Calculated properties

We ran DFT (PBEsol) on orthorhombic PbGe$_3$O$_8$ (Immm) and found that its mean interatomic distance between germanium and its 6 nearest neighbouring atoms is 1.928 angstrom.